Calculated properties

According to ωB97M-V//ωB97X-D3(BJ), the gas-phase ion-pair formation e⁻ + LaCp → La⁺ + Cp⁻ + e⁻ (remark: not checked against measurements; a ground state's spin is unsure; spin-contaminated; an atom's spin-orbit lowering may be too small) has a thermochemical threshold at 0 K of 7.80 eV.
At the CCSD(T)//ωB97X-D3(BJ) level, the gas-phase dissociative ionization e⁻ + MnCl(CO)2 → Mn(CO)2 + Cl⁺ + 2 e⁻ (remark: not checked against measurements; spin-contaminated) shows a thermochemical threshold at 0 K of 17.17 eV.
According to r²SCAN-D4//ωB97X-D3(BJ), the gas-phase EI fragmentation pathway IrF3 + e⁻ → IrF2 + F⁺ + 2e⁻ (remark: not checked against measurements) has a thermochemical threshold at 0 K of 21.16 eV.
At the CCSD(T)//ωB97X-D3(BJ) level, the SiHI + F⁻ channel of DEA to gaseous SiHFI (remark: not checked against measurements) shows a thermochemical threshold at 0 K of 1.67 eV.